Calculated properties

Calculations on rutile-type TiO2 ((111) film at +3% biaxial strain, space group Cc, the ideal rutile cell's axes a ≤ b) with PBEsol (remark: the same calculation in r2SCAN+rVV10 missed its lab check; functionals disagree on how polar it is; the cell is polar, so this may be a frozen ferroelectric's response; r2SCAN+rVV10 missed a lab check of how strain shifts anatase's soft mode; undoped rutile TiO2 comes out much too soft) yield a soft-mode frequency along the a axis of 105 cm-1, a soft phonon frequency for polarization along b of 105 cm-1, a c-axis soft-mode frequency of 78 cm-1, a soft-mode fraction of the ionic dielectric constant along a of 0.20, a fraction of the b-axis ionic permittivity due to the soft mode of 0.20 and a relative contribution of the soft mode to the lattice dielectric constant along c of 0.52.
Calculations on KTaO3 crystallized in a perovskite lattice (stress-free, space group Pm-3m, pseudocubic axes a ≤ b ≤ c) with r2SCAN+rVV10 (remark: this method missed its lab check; the soft mode is very sensitive to the pseudopotentials) yield a soft-mode frequency along the a axis of 89 cm-1, a soft phonon frequency for polarization along b of 87 cm-1, a c-axis soft-mode frequency of 87 cm-1, a soft-mode fraction of the ionic dielectric constant along a of 0.95, a fraction of the b-axis ionic permittivity due to the soft mode of 0.96 and a relative contribution of the soft mode to the lattice dielectric constant along c of 0.96.
Calculations on (Al, F) co-doped rutile TiO2 with 1 Al replacing Ti and 1 F replacing O in 8 formula units (lowest arrangement found, (110) film at +2% biaxial strain, space group P1, the ideal rutile cell's axes a ≤ b) with PBEsol (remark: the same calculation in r2SCAN+rVV10 missed its lab check; the cell is polar, so this may be a frozen ferroelectric's response; r2SCAN+rVV10 missed a lab check of how strain shifts anatase's soft mode; undoped rutile TiO2 comes out much too soft) yield a soft-mode frequency along the a axis of 62 cm-1, a soft phonon frequency for polarization along b of 62 cm-1, a c-axis soft-mode frequency of 62 cm-1, a soft-mode fraction of the ionic dielectric constant along a of 0.27, a fraction of the b-axis ionic permittivity due to the soft mode of 0.20 and a relative contribution of the soft mode to the lattice dielectric constant along c of 0.44.
With LDA, we obtain for perovskite SrHfO3 ((001) film at -2% biaxial strain, space group P21/m, pseudocubic axes a ≤ b) (remark: the same calculation in r2SCAN+rVV10 missed its lab check; r2SCAN+rVV10 missed a lab check of how strain shifts anatase's soft mode) a soft-mode frequency along the a axis of 141 cm-1, a soft phonon frequency for polarization along b of 141 cm-1, a c-axis soft-mode frequency of 172 cm-1, a soft-mode fraction of the ionic dielectric constant along a of 0.17, a fraction of the b-axis ionic permittivity due to the soft mode of 0.16 and a relative contribution of the soft mode to the lattice dielectric constant along c of 0.34.
With r2SCAN+rVV10, we obtain for CaHfO3 crystallized in a perovskite lattice ((110) film at 0% biaxial strain, space group P-1, pseudocubic axes a ≤ b) (remark: this method missed its lab check; r2SCAN+rVV10 missed a lab check of how strain shifts anatase's soft mode) a soft-mode frequency along the a axis of 88 cm-1, a soft phonon frequency for polarization along b of 189 cm-1, a c-axis soft-mode frequency of 189 cm-1, a soft-mode fraction of the ionic dielectric constant along a of 0.31, a fraction of the b-axis ionic permittivity due to the soft mode of 0.22 and a relative contribution of the soft mode to the lattice dielectric constant along c of 0.22.
With PBEsol, we obtain for rutile-type TiO2 ((101) film strained 25% of the way to the lattice of WO2, space group P1, the ideal rutile cell's axes) (remark: the same calculation in r2SCAN+rVV10 missed its lab check; its symmetry isn't settled; r2SCAN+rVV10 missed a lab check of how strain shifts anatase's soft mode; undoped rutile TiO2 comes out much too soft) a soft-mode frequency along the a axis of 82 cm-1, a soft phonon frequency for polarization along b of 99 cm-1, a c-axis soft-mode frequency of 82 cm-1, a soft-mode fraction of the ionic dielectric constant along a of 0.20, a fraction of the b-axis ionic permittivity due to the soft mode of 0.29 and a relative contribution of the soft mode to the lattice dielectric constant along c of 0.83.
With LDA, we obtain for perovskite CaTiO3 with 4 La for Ca and 4 Al for Ti in 8 formula units (one quasi-random cell, stress-free, space group P1, pseudocubic axes a ≤ b ≤ c) (remark: the same calculation in r2SCAN+rVV10 missed its lab check; the perovskite cell's tilts and polarity may come from its cation order) a soft-mode frequency along the a axis of 155 cm-1, a soft phonon frequency for polarization along b of 146 cm-1, a c-axis soft-mode frequency of 141 cm-1, a soft-mode fraction of the ionic dielectric constant along a of 0.17, a fraction of the b-axis ionic permittivity due to the soft mode of 0.16 and a relative contribution of the soft mode to the lattice dielectric constant along c of 0.12.
Calculations on anatase TiO2 with 2 La for Ti and 1 O vacancy in 24 formula units (lowest arrangement found, stress-free, space group Pmm2, the ideal anatase cell's axes a ≤ b) with r2SCAN+rVV10 (remark: this method missed its lab check; the anatase cell is partly reconstructed; the cell is polar, so this may be a frozen ferroelectric's response; its symmetry isn't settled) yield a soft-mode frequency along the a axis of 169 cm-1, a soft phonon frequency for polarization along b of 232 cm-1, a c-axis soft-mode frequency of 277 cm-1, a soft-mode fraction of the ionic dielectric constant along a of 0.12, a fraction of the b-axis ionic permittivity due to the soft mode of 0.23 and a relative contribution of the soft mode to the lattice dielectric constant along c of 0.15.
Calculations on a (110) rs-MgO/rs-BeO SL (2 and 1 cation planes in turn, stress-free, space group P21/m, pseudocubic axes a ≤ b) with r2SCAN+rVV10 (remark: this method missed its lab check) yield a soft-mode frequency along the a axis of 407 cm-1, a soft phonon frequency for polarization along b of 407 cm-1, a c-axis soft-mode frequency of 313 cm-1, a soft-mode fraction of the ionic dielectric constant along a of 0.31, a fraction of the b-axis ionic permittivity due to the soft mode of 0.31 and a relative contribution of the soft mode to the lattice dielectric constant along c of 0.17.
Calculations on a perovskite superlattice with SrTiO3 and BaTiO3 layered parallel to the (111) plane (1 and 1 cation planes in turn, stress-free, space group R3m, pseudocubic axes a ≤ b ≤ c) with PBEsol (remark: the same calculation in r2SCAN+rVV10 missed its lab check; the cell is polar, so this may be a frozen ferroelectric's response; omits the quantum motion that keeps real SrTiO3 non-polar) yield a soft-mode frequency along the a axis of 105 cm-1, a soft phonon frequency for polarization along b of 105 cm-1, a c-axis soft-mode frequency of 105 cm-1, a soft-mode fraction of the ionic dielectric constant along a of 0.33, a fraction of the b-axis ionic permittivity due to the soft mode of 0.33 and a relative contribution of the soft mode to the lattice dielectric constant along c of 0.33.
Calculations on rutile TiO2 ((111) film clamped to the lattice of IrO2, space group Cm, the ideal rutile cell's axes a ≤ b) with LDA (remark: the same calculation in r2SCAN+rVV10 missed its lab check; functionals disagree on whether it's polar; its symmetry isn't settled; r2SCAN+rVV10 missed a lab check of how strain shifts anatase's soft mode; undoped rutile TiO2 comes out much too soft) yield a soft-mode frequency along the a axis of 10 cm-1, a soft phonon frequency for polarization along b of 10 cm-1, a c-axis soft-mode frequency of 10 cm-1, a soft-mode fraction of the ionic dielectric constant along a of 0.22, a fraction of the b-axis ionic permittivity due to the soft mode of 0.22 and a relative contribution of the soft mode to the lattice dielectric constant along c of 0.32.
With PBEsol, we obtain for Ba-substituted perovskite SrTiO3 (3 Ba on Sr sites per 4 formula units) (lowest arrangement found, (001) film at -2% biaxial strain, space group P4mm, pseudocubic axes a ≤ b) (remark: the same calculation in r2SCAN+rVV10 missed its lab check; for one orientation of the dopants; the cell is polar, so this may be a frozen ferroelectric's response; r2SCAN+rVV10 missed a lab check of how strain shifts anatase's soft mode; omits the quantum motion that keeps real SrTiO3 non-polar) a soft-mode frequency along the a axis of 114 cm-1, a soft phonon frequency for polarization along b of 114 cm-1, a c-axis soft-mode frequency of 163 cm-1, a soft-mode fraction of the ionic dielectric constant along a of 0.17, a fraction of the b-axis ionic permittivity due to the soft mode of 0.17 and a relative contribution of the soft mode to the lattice dielectric constant along c of 0.37.
Calculations on Zr-doped rutile TiO2 (4 Zr replacing Ti in 8 formula units) (one quasi-random cell, stress-free, space group P1, the ideal rutile cell's axes a ≤ b) with PBEsol (remark: the same calculation in r2SCAN+rVV10 missed its lab check; the cell is polar, so this may be a frozen ferroelectric's response; undoped rutile TiO2 comes out much too soft) yield a soft-mode frequency along the a axis of 52 cm-1, a soft phonon frequency for polarization along b of 52 cm-1, a c-axis soft-mode frequency of 70 cm-1, a soft-mode fraction of the ionic dielectric constant along a of 0.50, a fraction of the b-axis ionic permittivity due to the soft mode of 0.44 and a relative contribution of the soft mode to the lattice dielectric constant along c of 0.49.
With PBEsol, we obtain for SrTiO3 crystallized in a perovskite lattice ((111) film at +0.5% biaxial strain, space group Cc, pseudocubic axes a ≤ b ≤ c) (remark: the same calculation in r2SCAN+rVV10 missed its lab check; functionals disagree on how polar it is; the cell is polar, so this may be a frozen ferroelectric's response; its symmetry isn't settled; r2SCAN+rVV10 missed a lab check of how strain shifts anatase's soft mode; omits the quantum motion that keeps real SrTiO3 non-polar) a soft-mode frequency along the a axis of 106 cm-1, a soft phonon frequency for polarization along b of 25 cm-1, a c-axis soft-mode frequency of 25 cm-1, a soft-mode fraction of the ionic dielectric constant along a of 0.18, a fraction of the b-axis ionic permittivity due to the soft mode of 0.43 and a relative contribution of the soft mode to the lattice dielectric constant along c of 0.43.
With PBEsol, we obtain for perovskite LaAlO3 ((111) film at +2% biaxial strain, space group R-3c, pseudocubic axes a ≤ b ≤ c) (remark: the same calculation in r2SCAN+rVV10 missed its lab check; r2SCAN+rVV10 missed a lab check of how strain shifts anatase's soft mode) a soft-mode frequency along the a axis of 161 cm-1, a soft phonon frequency for polarization along b of 161 cm-1, a c-axis soft-mode frequency of 161 cm-1, a soft-mode fraction of the ionic dielectric constant along a of 0.30, a fraction of the b-axis ionic permittivity due to the soft mode of 0.30 and a relative contribution of the soft mode to the lattice dielectric constant along c of 0.30.
Calculations on Sc-doped rutile TiO2 with 1 Sc replacing Ti and 1 interstitial Li per 8 formula units (lowest arrangement found, stress-free, space group P1, the ideal rutile cell's axes a ≤ b) with PBEsol (remark: the same calculation in r2SCAN+rVV10 missed its lab check; functionals disagree on whether it's polar; the cell is polar, so this may be a frozen ferroelectric's response; undoped rutile TiO2 comes out much too soft) yield a soft-mode frequency along the a axis of 50 cm-1, a soft phonon frequency for polarization along b of 50 cm-1, a c-axis soft-mode frequency of 111 cm-1, a soft-mode fraction of the ionic dielectric constant along a of 0.36, a fraction of the b-axis ionic permittivity due to the soft mode of 0.19 and a relative contribution of the soft mode to the lattice dielectric constant along c of 0.36.
With PBEsol, we obtain for a perovskite superlattice with SrTiO3 and BaTiO3 layered parallel to the (110) plane (1 and 3 cation planes in turn, stress-free, space group Pm, pseudocubic axes a ≤ b) (remark: the same calculation in r2SCAN+rVV10 missed its lab check; the cell is polar, so this may be a frozen ferroelectric's response; omits the quantum motion that keeps real SrTiO3 non-polar) a soft-mode frequency along the a axis of 153 cm-1, a soft phonon frequency for polarization along b of 153 cm-1, a c-axis soft-mode frequency of 145 cm-1, a soft-mode fraction of the ionic dielectric constant along a of 0.22, a fraction of the b-axis ionic permittivity due to the soft mode of 0.22 and a relative contribution of the soft mode to the lattice dielectric constant along c of 0.52.
With PBEsol, we obtain for a rutile TiO2 supercell (8 formula units) containing 1 oxygen vacancy and 2 Sc substituting for Ti (lowest arrangement found, (110) film at -2% biaxial strain, space group Imm2, the ideal rutile cell's axes a ≤ b) (remark: the same calculation in r2SCAN+rVV10 missed its lab check; for one orientation of the dopants; r2SCAN+rVV10 missed a lab check of how strain shifts anatase's soft mode; undoped rutile TiO2 comes out much too soft) a soft-mode frequency along the a axis of 198 cm-1, a soft phonon frequency for polarization along b of 198 cm-1, a c-axis soft-mode frequency of 266 cm-1, a soft-mode fraction of the ionic dielectric constant along a of 0.12, a fraction of the b-axis ionic permittivity due to the soft mode of 0.12 and a relative contribution of the soft mode to the lattice dielectric constant along c of 0.12.
With PBEsol, we obtain for YScO3 crystallized in a perovskite lattice (stress-free, space group Pnma, pseudocubic axes a ≤ b ≤ c) (remark: the same calculation in r2SCAN+rVV10 missed its lab check) a soft-mode frequency along the a axis of 185 cm-1, a soft phonon frequency for polarization along b of 185 cm-1, a c-axis soft-mode frequency of 116 cm-1, a soft-mode fraction of the ionic dielectric constant along a of 0.27, a fraction of the b-axis ionic permittivity due to the soft mode of 0.27 and a relative contribution of the soft mode to the lattice dielectric constant along c of 0.67.
With LDA, we obtain for perovskite BaZrO3 ((111) film at 0% biaxial strain, space group C2/c, pseudocubic axes a ≤ b ≤ c) (remark: the same calculation in r2SCAN+rVV10 missed its lab check; its symmetry isn't settled; r2SCAN+rVV10 missed a lab check of how strain shifts anatase's soft mode) a soft-mode frequency along the a axis of 111 cm-1, a soft phonon frequency for polarization along b of 111 cm-1, a c-axis soft-mode frequency of 123 cm-1, a soft-mode fraction of the ionic dielectric constant along a of 0.50, a fraction of the b-axis ionic permittivity due to the soft mode of 0.50 and a relative contribution of the soft mode to the lattice dielectric constant along c of 0.44.
Calculations on perovskite BaSnO3 ((001) film at -2% biaxial strain, space group I4/mcm, pseudocubic axes a ≤ b) with PBEsol (remark: the same calculation in r2SCAN+rVV10 missed its lab check; r2SCAN+rVV10 missed a lab check of how strain shifts anatase's soft mode) yield a soft-mode frequency along the a axis of 136 cm-1, a soft phonon frequency for polarization along b of 136 cm-1, a c-axis soft-mode frequency of 143 cm-1, a soft-mode fraction of the ionic dielectric constant along a of 0.27, a fraction of the b-axis ionic permittivity due to the soft mode of 0.27 and a relative contribution of the soft mode to the lattice dielectric constant along c of 0.15.
Calculations on (La, Sc) co-substituted perovskite CaTiO3 (2 La on Ca sites and 2 Sc on Ti sites per 8 formula units) (one quasi-random cell, stress-free, space group P1, pseudocubic axes a ≤ b ≤ c) with PBEsol (remark: the same calculation in r2SCAN+rVV10 missed its lab check; the perovskite cell's tilts and polarity may come from its cation order; functionals disagree on how polar it is; the cell is polar, so this may be a frozen ferroelectric's response) yield a soft-mode frequency along the a axis of 65 cm-1, a soft phonon frequency for polarization along b of 94 cm-1, a c-axis soft-mode frequency of 123 cm-1, a soft-mode fraction of the ionic dielectric constant along a of 0.61, a fraction of the b-axis ionic permittivity due to the soft mode of 0.22 and a relative contribution of the soft mode to the lattice dielectric constant along c of 0.07.
With PBEsol, we obtain for Sn-substituted perovskite CaTiO3 (2 Sn on Ti sites per 8 formula units) (one quasi-random cell, stress-free, space group P21, pseudocubic axes a ≤ b ≤ c) (remark: the same calculation in r2SCAN+rVV10 missed its lab check) a soft-mode frequency along the a axis of 44 cm-1, a soft phonon frequency for polarization along b of 29 cm-1, a c-axis soft-mode frequency of 95 cm-1, a soft-mode fraction of the ionic dielectric constant along a of 0.15, a fraction of the b-axis ionic permittivity due to the soft mode of 0.98 and a relative contribution of the soft mode to the lattice dielectric constant along c of 0.46.
With LDA, we obtain for anatase-phase TiO2 in which tin replaces 4 of the titanium atoms in 8 formula units (one quasi-random cell, stress-free, space group P2221, the ideal anatase cell's axes a ≤ b) (remark: the same calculation in r2SCAN+rVV10 missed its lab check) a soft-mode frequency along the a axis of 45 cm-1, a soft phonon frequency for polarization along b of 45 cm-1, a c-axis soft-mode frequency of 369 cm-1, a soft-mode fraction of the ionic dielectric constant along a of 0.14, a fraction of the b-axis ionic permittivity due to the soft mode of 0.14 and a relative contribution of the soft mode to the lattice dielectric constant along c of 0.21.